| Formula | Space group | Case | Method | Free path beyond which half of the heat is carried at 600 K by the Boltzmann equation in a learned potential [nm] |
|---|---|---|---|---|
| YAl3O6 | No. 12 | temperature: 600 | Boltzmann equation in PET-MAD (on a structure that the potential relaxed and DFT didn't) | 4.9 |
| fergusonite lanthanum niobate | - | temperature: 600 | Boltzmann equation in PET-MAD (on a structure that the potential relaxed and DFT didn't) | 3.5 |